CoNi3(0001) surface (P63/mmc), 4.0 Å thick film
functional: DFT (PBEsol)
vacuum work function: 5.20 eV